First-principles data

InGaZnO4 in the amorphous state, In atom (neighbours O at 2.06, 2.10, 2.13, 2.18 and 2.21 Å; nearest metal Zn at 3.09 Å; 2.35 Å from the defect) at an O vacancy (charge +1; the missing O was bonded to 2 In, 1 Ga and 1 Zn; nearest metals Zn at 2.2 Å, In at 2.3 Å, In at 2.3 Å, Ga at 2.5 Å and Zn at 3.3 Å) by HSE06 on r²SCAN geometries (remark: a learned potential made the glass; the structure isn't a minimum in HSE06; it may ionize in a larger cell; this form is never the stable one in HSE06) => s-orbital spin population in the atom's PAW sphere 0.004 electrons, p contribution to the atom's net spin in its projector augmented-wave (PAW) sphere -0.001 electrons, spin-up minus spin-down d occupation in the atom's PAW sphere 0.000 electrons